According to ωB97X-D3(BJ), gaseous OsOF2⁺ (doublet, cation of: difluorooxoosmium) has a d(Os–O) of 1.609 Å, an Os(center)–F(ligand) distance of 1.786 Å, a F–Os–F angle of 118 degrees and a θ(F–Os–O) of 121 degrees.
According to ωB97X-D3(BJ), gaseous OsO2Cl2⁺ (doublet, cation of: dichlorodioxoosmium) has an Os(center)–O(ligand) distance of 1.657 Å, an Os(center)–Cl(ligand) distance of 2.165 Å, a Cl–Os–Cl angle of 100 degrees, a θ(Cl–Os–O) of 109 degrees and an O–Os–O angle of 118 degrees.
At the ωB97X-D3(BJ) level, gaseous Os(OH)⁺ (quintet, cation of: hydroxoosmium) shows a d(Os–O) of 1.809 Å.
At the ωB97X-D3(BJ) level, gaseous OsOCl4 (name: tetrachlorooxoosmium) shows a d(Os–O) of 1.627 Å, an Os(center)–Cl(ligand) distance of 2.251 Å, a θ_min(Cl–Os–Cl) of 84 degrees, a widest Cl–Os–Cl angle of 143 degrees, a minimum bond angle θ(Cl–Os–O) of 108 degrees and a widest Cl–Os–O angle of 109 degrees.
According to ωB97X-D3(BJ), gaseous OsO2F⁺ (singlet, cation of: fluorodioxoosmium) has an Os(center)–O(ligand) distance of 1.641 Å, a d(Os–F) of 1.784 Å, a θ(F–Os–O) of 125 degrees and an O–Os–O angle of 111 degrees.
At the ωB97X-D3(BJ) level, gaseous OsO2F⁻ (singlet, anion of: fluorodioxoosmium) shows an Os(center)–O(ligand) distance of 1.701 Å, a d(Os–F) of 1.944 Å, a θ(F–Os–O) of 113 degrees and an O–Os–O angle of 134 degrees.
At the ωB97X-D3(BJ) level, the gas-phase oxygen transfer OsO4 + CO → OsO3 + CO2 shows an Os–O interatomic distance for the bond that reacts in the first reactant of 1.69 Å, a Mayer bond order of the first reactant's reacting osmium–oxygen bond of 1.77 and a net charge on the Os atom in reactant 1 by Hirshfeld partitioning of 0.97 e.
At the ωB97X-D3(BJ) level, gaseous OsOF3⁺ (triplet, cation of: trifluorooxoosmium) shows a d(Os–O) of 1.633 Å, an Os(center)–F(ligand) distance of 1.808 Å, a θ_min(F–Os–F) of 95 degrees, a widest F–Os–F angle of 120 degrees, a minimum bond angle θ(F–Os–O) of 113 degrees and a widest F–Os–O angle of 118 degrees.